Computed values

Ca₂O₆ScTa (Pmm2), using the ScPb₂TaO₆ cell parameters by GGA-PBE → calculated lowest direct band-gap energy E_dir 3.086 eV
Sn3N4 (I-43d) by SCAN → calculated lowest direct band-gap energy E_dir 0.416 eV; vs measured: Sn3N4 (γ, spinel, Fd-3m): band gap 1.55 eV
Pb₆S₃SeTe₂ (C2/m) by HSE → calculated lowest direct band-gap energy E_dir 1.000 eV
ScGa2BN4 (P3m1) by DFT-LDA → calculated lowest direct band-gap energy E_dir 2.533 eV